DFT results

When the reaction [C6H5N]H* + ZnEt2 → [C6H5N]ZnEt* + C2H6 (ZnEt2 = diethylzinc) at a full inhibitor layer of aniline (bound by aniline → C6H6N* + ½ H2; 4.5 per nm²), less one molecule per cell, on bare TiN(100) surface (simulation cell cross-section 1.78 nm²) is calculated with r2SCAN+rVV10, the Bader charge of the reacting N atom at the transition state is -1.33 e, the Bader charge of the reacting H atom at the transition state is 0.37 e, the Bader charge of the reacting Zn atom at the transition state is 0.96 e and the Bader charge of the reacting C atom at the transition state is -0.34 e. We ran transition-state theory on optB88-vdW//r2SCAN+rVV10 on tricarbonyl(cycloheptatriene)molybdenum adsorbed on amorphous HfO2 with 6.7 OH per 100 Å² of surface (simulation cell cross-section 1.19 nm²) (remark: not checked against measurements; one patch of a glass that a learned potential made) and found that its Arrhenius activation energy of molecular desorption (250 °C) is 1.18 eV, its log10 of the rate constant of molecular desorption in s⁻¹ (150 °C) is 4.2, its log10 of the rate constant of molecular desorption in s⁻¹ (250 °C) is 7.0, its log10 of the rate constant of molecular desorption in s⁻¹ (350 °C) is 8.8 and its log10 of the rate constant of molecular desorption in s⁻¹ (450 °C) is 10.1. When the reaction O-H* + Mn(iPr-amd)2 → O-Mn(iPr-amd)* + HiPr-amd (Mn(iPr-amd)2 = bis(N,N'-diisopropylacetamidinato)manganese) at a full inhibitor layer of (dimethylamino)trimethylsilane (bound by SiMe3(NMe2) + H* → SiC3H9* + C2H7N; 0.7 per nm²) on methylated amorphous SiO2 with 2.8 Si-CH3/nm² and 1.4 OH/nm² (model of SiOCH) (simulation cell cross-section 1.45 nm²) is calculated with HSE06-D3(BJ)//r2SCAN+rVV10 (remark: not checked against measurements; one patch of a glass that a learned potential made; the slab may have a lower form), the reaction energy (from the separated reactants to the adsorbed products) is -1.63 eV and the reaction energy (from the separated reactants to the separated products) is 0.21 eV. We ran optB88-vdW//r2SCAN+rVV10 on the reaction Ru(EtCp)2 → C14H17Ru* + H* (by C-H scission; Ru(EtCp)2 = bis(ethylcyclopentadienyl)ruthenium) at a full inhibitor layer of FC6H4NH2 (bound by FC6H4NH2 → C6H5NF* + ½ H2; 2.5 per nm²), less one molecule per cell, on Ru(0001) (clean surface) (simulation cell cross-section 1.57 nm²) (remark: not checked against measurements) and found that its transition-state energy (relative to the separated reactants) is -0.29 eV, its activation barrier (from the adsorbed state) is 0.88 eV, its shift of the transition-state energy by the inhibitor (inhibited less uninhibited surface, each at its best site) is 1.38 eV and its reaction energy (from the separated reactants to the adsorbed products) is -0.94 eV. We ran r2SCAN+rVV10 on tris(dimethylamino)silane adsorbed on a full inhibitor layer of aniline (bound by aniline → C6H6N* + ½ H2; 5.4 per nm²) on bare Cu(111) (1.48 nm² cell) (remark: not checked against measurements) and found that its molecular adsorption energy (negative if bound) is -0.44 eV. We ran r2SCAN+rVV10 on WF6 adsorbed on a full inhibitor layer of acetic acid (bound by AcOH → C2H3O2* + ½ H2; 7.4 per nm²) on W(110) (clean surface) (simulation cell cross-section 1.48 nm²) (remark: not checked against measurements; the adsorbed precursor is ionized, so this holds only at about one per cell) and found that its molecular adsorption energy (negative if bound) is -0.99 eV.